Computed values

When C15 HfNi2(3 3 1) surface in Fd-3m (spin-unpolarized) is calculated with DFT-r2SCAN, the WF is 3.97 eV. We ran the study of a defect (r2SCAN, against HSE06's band edges) on a Mo-on-Ti substitution (Mo(Ti)) in Mg2O8Ti3 in P63mc and found that its defect formation energy E_f (EF at midgap, most favorable chemical potentials) is -0.93 eV. We ran r2SCAN+rVV10 on AlGe3Sr2 in Pnma and found that its magnetic moment per atom is 0.00 μ_B/atom. We ran r2SCAN+rVV10 on BaGa2Mg2N4 in Cm and found that its volume per atom is 13.3 Å3/atom. We ran DFT-r2SCAN on InSrY in P63/mmc and found that its density is 5.02 g/cm³, its formation energy with respect to competing phases is 78 meV atom⁻¹, its cohesive energy is 3.18 eV atom⁻¹ and its N(EF) is 0.18 per eV per atom. We ran r2SCAN+rVV10 on PdTe2 in P-3m1 and found that its elongation of the Wulff shape is 1, its flatness of the equilibrium crystal habit is 1.57, its relative area of the most exposed facet family in the Wulff construction is 39 %, its average surface energy of the equilibrium crystal shape is 0.52 J/m^2, its nanoparticle formation energy (size 5 nm) is -0.243 eV atom⁻¹ and its ECS sphericity is 0.88. We ran harmonic phonons (r2SCAN+U, with PBEsol+U's Born charges) on O7Si2Ti2 in C2/m and found that its lowest ω_opt(Γ) (r2SCAN+U, < 0 if imaginary) is -49 cm⁻¹, its highest zone-centre mode frequency from r²SCAN+U, neglecting LO–TO splitting is 1173 cm⁻¹, its minimum phonon frequency over cell-doubling q-points calculated with r2SCAN+U (negative values indicate imaginary modes) is -149 cm⁻¹, its r2SCAN+U most negative phonon frequency (0 if no imaginary modes) is -149 cm⁻¹ and its upper limit of the r²SCAN+U phonon spectrum is 1237 cm⁻¹. When Cd8Hg7S8Se8W in P1 is calculated with r2SCAN+rVV10, the magnetic moment per atom is 0.00 μ_B/atom. When tetragonal Si2Y(1 0 5) surface is calculated with RPBE (remark: on (105), O next to Y, H to Si and Y), the activation barrier Ea for dissociating gaseous H2O on the surface, calculated with the RPBE functional is 0.11 eV, the dissociation barrier of adsorbed H2O (RPBE) is 0.67 eV and the H2O dissociation TS energy (RPBE) is 0.11 eV. We ran DFT-r2SCAN on the (1-31) surface of Hf2ON2 in P1 and found that its surface energy γ is 1.51 J/m^2. We ran DFT-r2SCAN on Sc2Mo2C3 in C2/m and found that its density is 5.79 g/cm³, its cohesive energy is 6.55 eV atom⁻¹ and its N(EF) is 0.323 per eV per atom. We ran DFT-r2SCAN on AuHo2Zn16(01-12) surface in R3m and found that its surface energy γ is 1.27 J/m^2.